Al7 As3 Bi2 P2 (R3m) by PET-OMat-S (machine-learned potential) → cell volume per atom 25 A^3/atom
ordered SnZnTe₀.₅S₀.₅Se (P3m1), under 6 GPa pressure by optPBE-vdW → cell volume per atom 25 A^3/atom
Rb2PbSb2 (Ibam) by BEEF-vdW → cell volume per atom 48 A^3/atom
P1 Sn1 Zr2 (P6₃/mmc) by N12 → cell volume per atom 20 A^3/atom
In3 N7 Sc4 (I4/mmm), under 12 GPa pressure by r2SCAN → cell volume per atom 11 A^3/atom
Au1 Cu1 Ir4 Zn6 (C2/m), Immm ordering by PBEsol → cell volume per atom 14 A^3/atom
Sb1 Te3 Y4 (Cmmm) by r2SCAN → cell volume per atom 30 A^3/atom
Nb2 Pd3 S8 (P3̄m1) by PET-MAD-S 1.6+D3(BJ) (machine-learned potential) → cell volume per atom 23 A^3/atom
La2NiAlO6 (R-3), spins alternating (10-10) planes by r2SCAN → cell volume per atom 11 A^3/atom
V₂GaC MAX phase, under biaxial strain of -1.2% in the (101̄0) plane by PBEsol → cell volume per atom 11 A^3/atom
Hf1 N1 Zr2 (Immm), under biaxial strain of -0.75% in the (001) plane by PBEsol → cell volume per atom 17 A^3/atom
In3 Pd2 (P6₃/mmc) by r2SCAN → cell volume per atom 21 A^3/atom